Calculated properties

When H2 adsorbed on hydroxylated monoclinic ZrO2(-111), with 4.5 bridging OH per nm², carrying the product of O-H* + MoCp2H2 → O-MoH2(C5H5)* + CpH (1.33 nm² cell) is calculated with r2SCAN+rVV10, the shortest distance from the molecule's H to the surface's Zr is 2.74 Å and the net Bader charge of the adsorbed molecule is 0.00 e.